Si-terminated TiSi(210) (lattice constants b < c < a) with adsorbed CH₃
functional: detailed balance with unit sticking on optB88-vdW//rev-vdW-DF2
remark: the same calculation in rev-vdW-DF2 missed its lab check on binding energies
log10 of the thermal desorption rate constant k_des in s⁻¹ at 200 °C: -3.1
log10 of the thermal desorption rate constant k_des in s⁻¹ at 300 °C: 0.3
log10 of the thermal desorption rate constant k_des in s⁻¹ at 400 °C: 2.8

HCHO adsorbate on the silicon-terminated (111) face of TiSi₂ in the C54 structure
functional: detailed balance with unit sticking on r2SCAN+rVV10//rev-vdW-DF2
remark: the same calculation in rev-vdW-DF2 missed its lab check on binding energies
log10 of the thermal desorption rate constant k_des in s⁻¹ at 200 °C: 0.0
log10 of the thermal desorption rate constant k_des in s⁻¹ at 300 °C: 3.0
log10 of the thermal desorption rate constant k_des in s⁻¹ at 400 °C: 5.1

cyclic adsorbate cyclo[CH₂CH₂CH₂CH₂CH₂CH₂CH₂CH₂] on a Ru(0001) slab
functional: detailed balance with unit sticking on optB88-vdW//rev-vdW-DF2
remark: the same calculation in rev-vdW-DF2 missed its lab check on binding energies
log10 of the thermal desorption rate constant k_des in s⁻¹ at 200 °C: 6.5
log10 of the thermal desorption rate constant k_des in s⁻¹ at 300 °C: 8.3
log10 of the thermal desorption rate constant k_des in s⁻¹ at 400 °C: 9.5

Al(C2H5)2(dmap) adsorbed on Al-terminated θ-CuAl2(001), dmap: 1-dimethylamino-2-propoxide
functional: detailed balance with unit sticking on r2SCAN+rVV10//rev-vdW-DF2
remark: the same calculation in rev-vdW-DF2 missed its lab check on binding energies
log10 of the thermal desorption rate constant k_des in s⁻¹ at 200 °C: -0.9
log10 of the thermal desorption rate constant k_des in s⁻¹ at 300 °C: 2.5
log10 of the thermal desorption rate constant k_des in s⁻¹ at 400 °C: 4.9

CH₃CHCH₂ on CsCl-structured RuSi(110), mixed Ru/Si termination
functional: detailed balance with unit sticking on r2SCAN+rVV10//rev-vdW-DF2
remark: the same calculation in rev-vdW-DF2 missed its lab check on binding energies
log10 of the thermal desorption rate constant k_des in s⁻¹ at 200 °C: 7.1
log10 of the thermal desorption rate constant k_des in s⁻¹ at 300 °C: 8.8
log10 of the thermal desorption rate constant k_des in s⁻¹ at 400 °C: 10.0

Mo(111) with adsorbed SiH₂Cl₂
functional: detailed balance with unit sticking on r2SCAN+rVV10//rev-vdW-DF2
remark: the same calculation in rev-vdW-DF2 missed its lab check on binding energies; some starts fell apart, so it may be short-lived
log10 of the thermal desorption rate constant k_des in s⁻¹ at 200 °C: -7.4
log10 of the thermal desorption rate constant k_des in s⁻¹ at 300 °C: -3.2
log10 of the thermal desorption rate constant k_des in s⁻¹ at 400 °C: -0.4

SiCl₃I adsorbed at the (011) face of IrSi with Si termination (axis convention b < a < c)
functional: detailed balance with unit sticking on optB88-vdW//rev-vdW-DF2
remark: the same calculation in rev-vdW-DF2 missed its lab check on binding energies
log10 of the thermal desorption rate constant k_des in s⁻¹ at 200 °C: 9.7
log10 of the thermal desorption rate constant k_des in s⁻¹ at 300 °C: 10.8
log10 of the thermal desorption rate constant k_des in s⁻¹ at 400 °C: 11.6

CH3I adsorbed on Mo/N-terminated β-Mo2N(001)
functional: detailed balance with unit sticking on r2SCAN+rVV10//rev-vdW-DF2
remark: the same calculation in rev-vdW-DF2 missed its lab check on binding energies
log10 of the thermal desorption rate constant k_des in s⁻¹ at 200 °C: 2.5
log10 of the thermal desorption rate constant k_des in s⁻¹ at 300 °C: 4.6
log10 of the thermal desorption rate constant k_des in s⁻¹ at 400 °C: 6.0

Al(N(CH₃)₂)3 on Al-terminated RuAl(100)
functional: detailed balance with unit sticking on optB88-vdW//rev-vdW-DF2
remark: the same calculation in rev-vdW-DF2 missed its lab check on binding energies
log10 of the thermal desorption rate constant k_des in s⁻¹ at 200 °C: -11.9
log10 of the thermal desorption rate constant k_des in s⁻¹ at 300 °C: -6.4
log10 of the thermal desorption rate constant k_des in s⁻¹ at 400 °C: -2.5

HCN adsorbed on Si-terminated NiSi2(111)
functional: detailed balance with unit sticking on rev-vdW-DF2
remark: this method missed its lab check on binding energies
log10 of the thermal desorption rate constant k_des in s⁻¹ at 200 °C: 8.5
log10 of the thermal desorption rate constant k_des in s⁻¹ at 300 °C: 9.9
log10 of the thermal desorption rate constant k_des in s⁻¹ at 400 °C: 10.9

Cu(111) with adsorbed CH₃C(CH₂)CH₃
functional: detailed balance with unit sticking on r2SCAN+rVV10//rev-vdW-DF2
remark: the same calculation in rev-vdW-DF2 missed its lab check on binding energies
log10 of the thermal desorption rate constant k_des in s⁻¹ at 200 °C: 8.7
log10 of the thermal desorption rate constant k_des in s⁻¹ at 300 °C: 9.9
log10 of the thermal desorption rate constant k_des in s⁻¹ at 400 °C: 10.7

Al(N(CH3)2)2(MeCp) adsorbed on Al/Sc-terminated Al3Sc(111)
functional: detailed balance with unit sticking on optB88-vdW//rev-vdW-DF2
remark: the same calculation in rev-vdW-DF2 missed its lab check on binding energies
log10 of the thermal desorption rate constant k_des in s⁻¹ at 200 °C: -2.9
log10 of the thermal desorption rate constant k_des in s⁻¹ at 300 °C: 1.3
log10 of the thermal desorption rate constant k_des in s⁻¹ at 400 °C: 4.1

cyclo[CH(SiCl₃)CHCHCHCH] ring adsorbed on Si-terminated PtSi(011) (b < a < c setting)
functional: detailed balance with unit sticking on rev-vdW-DF2
remark: this method missed its lab check on binding energies
log10 of the thermal desorption rate constant k_des in s⁻¹ at 200 °C: -2.9
log10 of the thermal desorption rate constant k_des in s⁻¹ at 300 °C: 0.9
log10 of the thermal desorption rate constant k_des in s⁻¹ at 400 °C: 3.6

C2H2 adsorbed on Ni/Si-terminated NiSi(111)
functional: detailed balance with unit sticking on optB88-vdW//rev-vdW-DF2
remark: the same calculation in rev-vdW-DF2 missed its lab check on binding energies
log10 of the thermal desorption rate constant k_des in s⁻¹ at 200 °C: -10.8
log10 of the thermal desorption rate constant k_des in s⁻¹ at 300 °C: -5.9
log10 of the thermal desorption rate constant k_des in s⁻¹ at 400 °C: -2.5

HMe-amd adsorbed on Al/Co-terminated CoAl(110), HMe-amd: N,N'-dimethylacetamidine
functional: detailed balance with unit sticking on rev-vdW-DF2
remark: this method missed its lab check on binding energies
log10 of the thermal desorption rate constant k_des in s⁻¹ at 200 °C: 1.2
log10 of the thermal desorption rate constant k_des in s⁻¹ at 300 °C: 4.5
log10 of the thermal desorption rate constant k_des in s⁻¹ at 400 °C: 6.8

AlCp adsorbed on Al-terminated γ-TiAl(110)
functional: detailed balance with unit sticking on RPBE//rev-vdW-DF2
remark: the same calculation in rev-vdW-DF2 missed its lab check on binding energies
log10 of the thermal desorption rate constant k_des in s⁻¹ at 200 °C: 2.1
log10 of the thermal desorption rate constant k_des in s⁻¹ at 300 °C: 4.5
log10 of the thermal desorption rate constant k_des in s⁻¹ at 400 °C: 6.1